- O_i near the SiO$_2$/4H-SiC(11$\bar{2}$0) interface, 0.8 Å into the amorphous SiO2 from interface 1, bonded to 2 Si at charge 0, bonded to 2 Si at charge -2: HSE06 (remark: one site in one model; a metastable level; includes a wider rearrangement of the stack; its rebonding leaves an atom further out short of a bond; the defect moves or rebonds away from this site; not converged with the cell's size; its depth differs with its charge; this method missed its lab check) Fermi level above the 4H-SiC VBM at which charge states -1 and -2 have equal formation energy 2.03 eV, E$_C$ − ε(-1/-2) of 4H-SiC 1.11 eV, -1/-2 trap level above the valence band edge of amorphous SiO$_2$ 4.42 eV, trap depth below the conduction band of amorphous SiO$_2$, -1/-2 transition 3.05 eV